DFT results

Compound; Symmetry; System; Method; Result
FeMnCaC2; Fdd2; -; PBEsol; "mean density of states in a window of roughly ±0.4 eV centred on E_F 0.694 states/eV per atom; spin polarization near the Fermi level -8.75 %; highest spin moment of any atom 0.268 μ_B; ΔH_mix relative to CaFe2C2 (Fddd) and CaMn2C2 (Fddd) -2.961 meV atom⁻¹"
Pd5Ba2B4; C2/m; Al_{B} (9-fold site), 1 in 12; HISS; mean density of states in a window of roughly ±0.4 eV centred on E_F 0.227 states/eV per atom
Al8YCa3; P3m1; neutral B_{i}, 36-atom cell; r2SCAN; mean density of states in a window of roughly ±0.4 eV centred on E_F 0.439 states/eV per atom
Nb8CN3; P-3m1; neutral V_{C}, 48-atom cell; HSE06; mean density of states in a window of roughly ±0.4 eV centred on E_F 0.396 states/eV per atom
ZnNb4C2P; P-6m2; -; r²SCAN+SOC; mean density of states in a window of roughly ±0.4 eV centred on E_F 0.316 states/eV per atom
GaCrV6; Pm-3; Si_{Ga}, 1 in 4; r2SCAN; mean density of states in a window of roughly ±0.4 eV centred on E_F 0.994 states/eV per atom
Zn8MoTa3; P3m1; neutral V_{Zn} (site 2 of 4), 36-atom cell; r2SCAN; mean density of states in a window of roughly ±0.4 eV centred on E_F 0.451 states/eV per atom
HfWTe3S; Cm; -; LDA; mean density of states in a window of roughly ±0.4 eV centred on E_F 0.602 states/eV per atom
Ti2Cr2CN3; R-3m; neutral Cr vacancy, 32-atom cell; r2SCAN; "mean density of states in a window of roughly ±0.4 eV centred on E_F 0.410 states/eV per atom; spin polarization near the Fermi level 27.14 %; total spin magnetic moment of the cell 15.02 μ_B; highest spin moment of any atom 2.312 μ_B"
Sc6Sb5Se; C2/m; -; MS0; mean density of states in a window of roughly ±0.4 eV centred on E_F 0.254 states/eV per atom
SnPd2; P-62m; neutral V_{Pd} (12-fold site), 27-atom cell; HSE06; mean density of states in a window of roughly ±0.4 eV centred on E_F 0.243 states/eV per atom
Au2CoSc3; P4/mmm; -; r2SCAN; "mean density of states in a window of roughly ±0.4 eV centred on E_F 0.611 states/eV per atom; spin polarization near the Fermi level 8.60 %; G_VRH 42.65 GPa; Hill Young's modulus E_H 113.3 GPa; elastic constant C11 156.8 GPa; elastic constant C12 70.79 GPa"
Mo5W2C7; P-6m2; Ta_{Mo} (site 1 of 3), 6.67% Ta; PBEsol; mean density of states in a window of roughly ±0.4 eV centred on E_F 0.245 states/eV per atom
Ga3Pt4La2Si; C222; -; WC; mean density of states in a window of roughly ±0.4 eV centred on E_F 0.534 states/eV per atom
SrRhZnIn; R3m; Au substituting for Rh, 1 in 8; LDA; mean density of states in a window of roughly ±0.4 eV centred on E_F 0.558 states/eV per atom
Cu3FeHf4; Pmmm; -; rev-vdW-DF2; mean density of states in a window of roughly ±0.4 eV centred on E_F 0.857 states/eV per atom